Calculated properties

## Y$_4$Pt$_9$Al$_{24}$ [Amm2], (010) slab
r²SCAN results
work function: 4.28 eV

## CsC5 [Cmmm]
r2SCAN+rVV10 results
formation energy: -0.04 eV per atom

## CsK$_3$Lu$_4$Hf$_4$O$_{16}$ [C2/m]
r²SCAN results
volume: 18.1 Å³ per atom

## CrSnF7 [P21/c]
r²SCAN results
bulk modulus: 31 GPa

## GaB$_4$As$_5$ [I-4]
r2SCAN with spin-orbit coupling results
valley splitting of the valence edge in r2SCAN: 0.000 meV

## LiTiPt$_2$ [Fm-3m], (111) slab
r²SCAN results
surface energy: 1.50 J/m²

## LuAlTe$_3$ [R3m]
HSE06+D3 results
volume: 30.4 Å³ per atom

## NaReO$_4$ [I4$_1$/a]
r2SCAN+rVV10 results
bulk modulus: 38 GPa